DFT results

formula & system & method & remark & result \\
\hline
C₂H₂(a) → CHC(a) + H(a) on IrAl(110)-Al/Ir & - & RPBE//rev-vdW-DF2 & - & energy barrier for the surface reaction from the adsorbed initial state 1.69 eV; TS energy vs. gas-phase reactant -0.38 eV \\
gas-phase dissociation MoCl4(OMe) → MoCl4 + OCH3 & - & ωB97M-V//ωB97X-D3(BJ) & not checked against measurements & 0 K bond dissociation energy 2.11 eV \\
amorphous In-Ga-Zn-O (In:Ga:Zn = 5:1:3) & O atom (bonded to 3 In and 1 Zn; 3.82 Å from the defect) at an O vacancy holding one H (charge +1; as H on metal; the missing O was bonded to 2 In, 1 Ga and 1 Zn; nearest metals Ga at 2.0 Å, In at 2.3 Å, In at 2.5 Å, Zn at 2.5 Å and In at 3.4 Å) & r²SCAN & not checked against measurements; a learned potential made the glass; without the cell's charged background, about 0.2 eV higher per unit of positive charge; with the core hole its sign may differ & initial-state O 1s core-level shift (CLS) from the mean O binding energy in the defect-free film 0.22 eV; O 1s binding energy shift without final-state effects, relative to the same atom in the absence of the defect 0.08 eV \\
amorphous gallium zinc oxide with an atomic Ga:Zn ratio of 1:5 & O atom (of those within 4 Å) whose 1s level changes most at interstitial H (charge -1) & HSE06 on r2SCAN geometries & such values missed their lab check; a learned potential made the glass; some sites include a lasting rearrangement of the glass; most sites probably have a lower form & site-averaged magnitude of C_Q for ¹⁷O (8 sites) 3.28 MHz; minimum magnitude of the ¹⁷O quadrupolar coupling constant C_Q over 8 sites 1.66 MHz; upper end of the range of ¹⁷O C_Q magnitudes across 8 sites 5.06 MHz; ¹⁷O NQCC (C_Q) magnitude scatter (1σ, N = 8 sites) 1.27 MHz \\
SiCl₄ on an initially clean (100) surface of Si₀.₅Ge₀.₅ with tilted (buckled) dimers in a p(2×2) arrangement & coverage 0.82 per nm², reacted: split into SiCl3 (on Ge) and Cl (on Si), 1 Si-Cl bond opened & ωB97M-V//r2SCAN+rVV10 & the same calculation in r2SCAN+rVV10 missed its lab check; one random arrangement of the alloy; other products may be lower & adsorption energy with surface reaction, referenced to the gas-phase molecule (exothermic negative) -2.44 eV \\
heavily doped InAs (F-43m) with 3.7% substitution of In by Sn ([Sn] = 6.6×10²⁰ cm⁻³) & regular array of uncharged dopant atoms, r2SCAN+rVV10-optimized cell of the undoped host, spin-orbit effects omitted & r²SCAN & not checked against measurements; the sampled k-points may miss some valleys & Fermi energy measured from the bottom of the conduction band in the dopant-free host with as many added electrons and a uniform neutralizing background 1.343 eV \\
a-Al₂O₃ with OH coverage of 7.2 nm⁻² & C atom (bonded to H and 2 C) of intact adsorbed hexafluoroacetylacetone (enol), adsorbed at an areal density of 0.90/nm² & r2SCAN ΔSCF on r2SCAN+rVV10 geometries & not checked against measurements; one small patch, and a learned potential made the glass; the surface is metastable, as it has a lower form; less sure, as electrons probably drifted into a level that the hole pulls down & ΔEB(C 1s) relative to C bound to H and 2 C in gaseous H(hfac) -1.24 eV; final-state (screening) part of the C 1s shift (relative to C bonded to H and 2 C in gaseous Hhfac) -0.96 eV \\
reaction Mo((CH3)3CN)2* → Mo(CH3C(CH2)(CH3)N)((CH3)3CN)* + H* on Mo/N-terminated β-Mo2N(001) & - & RPBE//rev-vdW-DF2 & the program warned about an electronic state & energy barrier for the surface reaction from the adsorbed initial state 1.00 eV \\